Computed values

O8 P2 W1 [P2_1/c, no. 14] by DFT-r2SCAN => calculated least direct gap 2.94 eV, calculated band gap with spin-orbit coupling 2.91 eV
K1 S1 Sb1 Se1 [C2, no. 5] by DFT-HSE06 => calculated least direct gap 2.00 eV, calculated band gap with spin-orbit coupling 1.87 eV, calculated least direct gap with spin-orbit coupling 1.90 eV